Computed values

DD-r2SCANH gives tetragonal BaZrO3 (barium zirconate) [I4/mcm, tetragonal] a calculated minimum direct band gap of 5.555 eV and a median ħω of optical transitions of 10.76 eV. When BaZrO3 (cubic perovskite, Pm-3m) is measured, the smallest direct gap is 5.3 eV (Γ-Γ). DFT-PBEsol gives ScPt2Ga [Cmcm] a D(E) averaged from about 0.2 eV below to about 0.2 eV above EF of 0.452 states/eV per atom. rev-vdW-DF2 predicts that hexagonal Nb2IrAl3 [P63/mmc, hexagonal] has a D(E) averaged from about 0.4 eV below to about 0.4 eV above EF of 0.540 states/eV per atom. DFT (LDA) gives Ta4AlGa [Cmmm] a D(E) averaged from about 0.2 eV below to about 0.2 eV above EF of 0.891 states/eV per atom. DFT-PBEsol predicts that HgPbZn2S3Se [Cm] has a ΔEf of -0.46 eV per atom. DFT (r2SCAN) predicts that orthorhombic Si4CN3 [Cmmm, orthorhombic] has a mass density of 3.799 g/cm^3, a mean nearest-neighbour (NN) spacing of 2.066 Å, an a-axis lattice constant of 5.913 Å, a length of lattice vector b of 8.312 Å, a unit-cell parameter c of 2.959 Å and an avg. NN distance at the Si site (6 neighbors) of 2.087 Å. DFT-PBEsol predicts that ScCuPb [P63mc] has a mass density of 8.963 g/cm^3, a mean nearest-neighbour (NN) spacing of 2.699 Å, an a-axis lattice constant of 4.423 Å, a unit-cell parameter c of 6.903 Å and an avg. NN distance at the Sc site (14 neighbors) of 3.152 Å. hybrid DFT (HSE06) gives cubic Sc2Pt6B [Fm-3m, cubic] (remark: doubtful: the cell is unstable against strain in DFT) a C11 of 219.7 GPa, a C12 of 210.5 GPa and a C44 of -117.2 GPa. SevenNet-0 (machine-learned potential) gives orthorhombic ordered Nb3Al0.5Ga0.5 [Amm2, orthorhombic] a ΔEf of -0.16 eV per atom. hybrid DFT (HSE06) predicts that tetragonal UCo2Ge2 [I4/mmm, tetragonal] (+0.8% biaxial strain in the (001) plane) (remark: doubtful) has a strain energy of 0.817 meV/atom and a ⟨σ∥⟩ (tension positive) of 1.158 GPa. rVV10 gives C14H9I [Pnma] (at 1.5 GPa) (remark: without LO-TO splitting) a highest optical phonon frequency at Γ of 3134 1/cm. hybrid DFT (HSE06) predicts that Cs2BaCdAs2 [P-4m2] has an a-axis lattice constant of 5.194 Å, a unit-cell parameter c of 8.542 Å, a mass density of 4.795 g/cm^3 and a mean nearest-neighbour (NN) spacing of 3.325 Å.